First-principles data

Ba2Hg3S2 (P4/nmm, No. 129) / r2SCAN / plasma frequency ωp along a: 2.47 eV / plasma frequency along the b axis: 2.47 eV / ħω_p,c: 0.26 eV
HgZn2Al2 (Immm, No. 71) / r2SCAN+rVV10 / plasma frequency ωp along a: 8.06 eV / plasma frequency along the b axis: 10.21 eV / ħω_p,c: 10.03 eV / maximum directional plasma frequency ωp,max: 10.21 eV
CuZn2Ga (Pmm2) / r2SCAN+rVV10 / plasma frequency ωp along a: 7.48 eV / plasma frequency along the b axis: 9.22 eV / ħω_p,c: 6.94 eV / maximum directional plasma frequency ωp,max: 9.22 eV
MgIn (P4/mmm) / r2SCAN+rVV10 / plasma frequency ωp along a: 9.69 eV / plasma frequency along the b axis: 9.69 eV / ħω_p,c: 9.13 eV / maximum directional plasma frequency ωp,max: 9.69 eV
HgSbTeO6 (P312, No. 149) / r2SCAN+rVV10 / plasma frequency ωp along a: 2.88 eV / plasma frequency along the b axis: 2.88 eV / ħω_p,c: 1.64 eV / maximum directional plasma frequency ωp,max: 2.88 eV
SbBr4 (Fd-3m, No. 227) / r2SCAN+rVV10 / plasma frequency ωp along a: 2.24 eV / plasma frequency along the b axis: 2.24 eV / ħω_p,c: 2.24 eV / maximum directional plasma frequency ωp,max: 2.24 eV
CsSb2O6 (Fd-3m, No. 227) / r2SCAN+rVV10 / plasma frequency ωp along a: 0.71 eV / plasma frequency along the b axis: 0.71 eV / ħω_p,c: 0.71 eV / maximum directional plasma frequency ωp,max: 0.71 eV
Hf2Si3 (Pmmn, No. 59) / r2SCAN+rVV10 / plasma frequency ωp along a: 4.25 eV / plasma frequency along the b axis: 4.53 eV / ħω_p,c: 2.93 eV / maximum directional plasma frequency ωp,max: 4.53 eV
Te3Se4 (C2/c, No. 15) / r2SCAN+rVV10 / plasma frequency ωp along a: 2.01 eV / plasma frequency along the b axis: 2.11 eV / ħω_p,c: 3.47 eV / maximum directional plasma frequency ωp,max: 3.52 eV
Li2Ir (P6/mmm, No. 191) / r2SCAN+rVV10 / plasma frequency ωp along a: 2.94 eV / plasma frequency along the b axis: 2.94 eV / ħω_p,c: 11.01 eV / maximum directional plasma frequency ωp,max: 11.01 eV
AgIn (Cmcm, No. 63) / r2SCAN+rVV10 / plasma frequency ωp along a: 7.98 eV / plasma frequency along the b axis: 6.85 eV / ħω_p,c: 7.94 eV / maximum directional plasma frequency ωp,max: 7.98 eV
PbBiTe2 (R-3m, No. 166) / r2SCAN+rVV10 / plasma frequency ωp along a: 7.18 eV / plasma frequency along the b axis: 7.18 eV / ħω_p,c: 4.71 eV / maximum directional plasma frequency ωp,max: 7.18 eV
Cs6Rb2Pd (Fm-3m, No. 225) / r2SCAN+rVV10 / plasma frequency ωp along a: 1.69 eV / plasma frequency along the b axis: 1.69 eV / ħω_p,c: 1.69 eV / maximum directional plasma frequency ωp,max: 1.69 eV
SbI2 (Fd-3m, No. 227) / r2SCAN+rVV10 / plasma frequency ωp along a: 1.89 eV / plasma frequency along the b axis: 1.89 eV / ħω_p,c: 1.89 eV / maximum directional plasma frequency ωp,max: 1.89 eV
SrCaAlGeO6 (F-43m) / r2SCAN+rVV10 / plasma frequency ωp along a: 2.47 eV / plasma frequency along the b axis: 2.47 eV / ħω_p,c: 2.47 eV / maximum directional plasma frequency ωp,max: 2.47 eV
Cu4S5 (I-42m, No. 121) / r2SCAN+rVV10 / plasma frequency ωp along a: 2.03 eV / plasma frequency along the b axis: 2.03 eV / ħω_p,c: 2.37 eV / maximum directional plasma frequency ωp,max: 2.37 eV